compound; case; method; result
substitutional palladium impurity on a host site 2.3 Å below the stepped (10-15) face of ruthenium; -; rev-vdW-DF2; "height of Pd above the clean surface's top atoms -2.33 Å; displacement of Pd from the lattice site 0.05 Å; distance from Pd to the nearest Ru 2.62 Å; Bader charge of Pd -0.22 e; largest displacement of a host atom 0.06 Å"
one palladium atom incorporated on the nickel sublattice of NiSi at 0.1 Å below the Ni/Si-terminated (010) face; axes b < a < c; rev-vdW-DF2; "height of Pd above the clean surface's top atoms 0.14 Å; displacement of Pd from the lattice site 0.23 Å; distance from Pd to the nearest Si 2.38 Å; distance from Pd to the nearest Ni 2.72 Å; Bader charge of Pd -0.60 e; largest displacement of a host atom 0.22 Å"
Pd_Si defect 0.5 Å beneath the Si/Ti-terminated (131) surface of C54 TiSi2; axes a < b < c; rev-vdW-DF2; "height of Pd above the clean surface's top atoms -0.05 Å; displacement of Pd from the lattice site 0.51 Å; distance from Pd to the nearest Si 2.42 Å; distance from Pd to the nearest Ti 2.65 Å; Bader charge of Pd -0.71 e; largest displacement of a host atom 0.21 Å"